Calculated properties

Q: What does r2SCAN+rVV10 give for LiAsSe2 (Cc)?
A: The net magnetic moment is 0.00 μB per atom.